[r²SCAN+U] beta-NiB4O7: root-mean-square displacement of oxygen atoms along a at 298 K = 0.059 Å, u_rms(O) along b at 298 K = 0.060 Å, r.m.s. amplitude of thermal vibration of O along the c-axis at T = 298 K = 0.056 Å
[r²SCAN] Hf2CN (R-3m): r.m.s. amplitude of thermal vibration of Hf along the c-axis at T = 298 K = 0.049 Å, Hf RMS displacement ⊥ c at 298 K = 0.050 Å, r.m.s. amplitude of thermal vibration of C along the c-axis at T = 298 K = 0.058 Å, C RMS displacement ⊥ c at 298 K = 0.057 Å, r.m.s. amplitude of thermal vibration of N along the c-axis at T = 298 K = 0.059 Å, N RMS displacement ⊥ c at 298 K = 0.061 Å
[HSE06 + SOC] SnInSe3 (P-1): ni(300 K) = 6.3e+20 per cm³, ni(600 K) = 6.5e+20 per cm³, ni(900 K) = 7e+20 per cm³
[r²SCAN] spodiosite-type Ca2PO4Cl: root-mean-square displacement of oxygen atoms along a at 298 K = 0.090 Å, u_rms(O) along b at 298 K = 0.088 Å, r.m.s. amplitude of thermal vibration of O along the c-axis at T = 298 K = 0.096 Å, root-mean-square displacement of chlorine atoms along a at 298 K = 0.121 Å, u_rms(Cl) along b at 298 K = 0.144 Å, r.m.s. amplitude of thermal vibration of Cl along the c-axis at T = 298 K = 0.090 Å
[r²SCAN+rVV10] KGe3As3 (Pnma): average phonon frequency of the K atoms = 100 cm⁻¹, average phonon frequency of the Ge atoms = 173 cm⁻¹, average phonon frequency of the As atoms = 164 cm⁻¹
[r²SCAN + SOC] Nb2Mg3O8 (C2/m), n-type carriers: Seebeck coefficient α for a doping density of 1e+18/cm³ at 600 K = -805 μV/K, Seebeck coefficient α for a doping density of 1e+19/cm³ at 600 K = -607 μV/K, Seebeck coefficient α for a doping density of 1e+20/cm³ at 600 K = -409 μV/K, Seebeck coefficient α for a doping density of 1e+21/cm³ at 600 K = -218 μV/K
[r²SCAN + SOC] orthorhombic perovskite NbKO3, mobile holes (h⁺): Seebeck coefficient α for a doping density of 1e+18/cm³ at 300 K = 716 μV/K, Seebeck coefficient α for a doping density of 1e+19/cm³ at 300 K = 518 μV/K, Seebeck coefficient α for a doping density of 1e+20/cm³ at 300 K = 321 μV/K, Seebeck coefficient α for a doping density of 1e+21/cm³ at 300 K = 134 μV/K
[r²SCAN+rVV10] CuCs2Br4 (Pnma): average on-site force constant of Cs = 24 N/m, average on-site force constant of Cu = 113 N/m, average on-site force constant of Br = 51 N/m
[r²SCAN+U+rVV10] alpha-VO5S, temperature: 600 K: median group velocity vg of the heat carriers in the direction of maximum thermal conductivity = 2.9 km/s, median τ of heat-carrying phonons along the κ_max direction = 3.7 ps
[r²SCAN and HSE06] WGd2O6 (P212121): position of the strongest infrared absorption band = 346 cm⁻¹, integrated molar absorption coefficient of the strongest IR band = 1172 km/mol, total infrared intensity = 10028 km/mol, highest polar LO phonon frequency = 839 cm⁻¹
[r²SCAN] MgPt3 (Pm-3m): electrical resistivity at 300 K = 13.0 micro-ohm cm
[HSE06 + SOC] ordered Mg0.5Cd0.5Se (P-4m2), mobile holes (h⁺): Seebeck coefficient α for a doping density of 1e+18/cm³ at 300 K = 524 μV/K, Seebeck coefficient α for a doping density of 1e+19/cm³ at 300 K = 333 μV/K, Seebeck coefficient α for a doping density of 1e+20/cm³ at 300 K = 168 μV/K, Seebeck coefficient α for a doping density of 1e+21/cm³ at 300 K = 58 μV/K
[r²SCAN+U] CoCu2O3 (Pmmn), temperature: 300 K: median group velocity of heat-carrying phonons along the direction of lowest thermal conductivity = 1.7 km/s, median relaxation time of heat-carrying phonons along the lowest-κ direction = 29 ps
[r²SCAN + SOC] ordered Ba0.5Ca0.5Te (R-3m): ni(900 K) = 4.1e+15 per cm³
[r²SCAN] Sr2NaIO6 (P21/c), temperature: 600 K: a-axis lattice thermal conductivity = 1.2 W/(m·K), κL along b = 1.0 W/(m·K), lattice part of the thermal conductivity along c = 1.3 W/(m·K)
[r²SCAN+rVV10] ScYBa3S6 (R-3c): √⟨u²⟩ per Cartesian component for Ba at 0 K = 0.039 Å, √⟨u²⟩ per Cartesian component for Y at 0 K = 0.039 Å, √⟨u²⟩ per Cartesian component for Sc at 0 K = 0.045 Å, √⟨u²⟩ per Cartesian component for S at 0 K = 0.053 Å